DFT results

Compound & Space group & Method & L* & Color coordinate a* & CIE 1976 b* coordinate & Chroma (C*$_{ab}$) \\
\hline
Zn$_{6}$BaGe$_{2}$ & P4/mmm & r2SCAN & 82 & -1 & -6 & 6 \\
InZnPtNi & F$\bar{4}$3m & r2SCAN & 76 & -9 & 2 & 9 \\
V$_{3}$C$_{2}$ & Cmcm & r2SCAN & 80 & -1 & 4 & 4 \\
ZnSc$_{3}$O & C2/m & r2SCAN & 76 & 0.00 & 8 & 8 \\
PtNb$_{2}$Ti & P4$_{2}$/mmc & r2SCAN & 85 & 0.00 & 1 & 1 \\
Al$_{4}$CuY$_{3}$ & Pmmn & r2SCAN & 78 & 1 & 4 & 4 \\
AlGa$_{4}$In$_{2}$ & Cmmm & r2SCAN & 97 & 0.00 & 0.00 & 0.00 \\
In$_{3}$AuRh$_{2}$Mg$_{3}$ & P$\bar{6}$2m & r2SCAN & 76 & 8 & 2 & 8 \\
Ga$_{6}$PtHf & R$\bar{3}$m & r2SCAN & 80 & 0.00 & -4 & 4 \\
InPd$_{6}$Sr$_{2}$Si & C2/m & r2SCAN & 77 & -1 & -3 & 3 \\
Y3RuRh2 & Cmmm & r2SCAN & 72 & 2 & 9 & 9 \\
AlAgMgBa & R3m & r2SCAN & 74 & 13 & 5 & 14 \\
In$_{3}$Pd$_{3}$Sr & P6$_{3}$/m & r2SCAN & 85 & 0.00 & 11 & 11 \\
SnNi$_{2}$Ca$_{2}$ & Immm & r2SCAN & 77 & 2 & 4 & 5 \\
ReMgBa$_{2}$N$_{4}$ & P2$_{1}$/m & r2SCAN & 46 & -2 & -8 & 9 \\
PtPd$_{3}$ & Cmmm & r2SCAN & 88 & 1 & 3 & 3 \\
InZnCuNb & Pmmm & r2SCAN & 70 & 0.00 & -2 & 2 \\
ZnIrMgSc & F$\bar{4}$3m & r2SCAN & 69 & 10 & -7 & 12 \\
Cu$_{3}$Sc$_{2}$Y$_{3}$ & Immm & r2SCAN & 75 & 0.00 & 6 & 6 \\
GaAu$_{2}$Mg$_{3}$Y$_{3}$ & P$\bar{6}$2m & r2SCAN & 82 & 1 & 1 & 1 \\
Ni$_{2}$YCa & R3m & r²SCAN+rVV10 & 75 & 2 & -1 & 2 \\
AgRuLa$_{2}$ & P4/mmm & r2SCAN & 79 & -3 & -2 & 3 \\
Ga$_{2}$Ru$_{3}$Ti & P4/mmm & r2SCAN & 75 & -3 & -5 & 6 \\
Cu$_{4}$Ba$_{2}$Sb$_{3}$As & P$\bar{4}$m2 & r2SCAN & 66 & -1 & -12 & 12 \\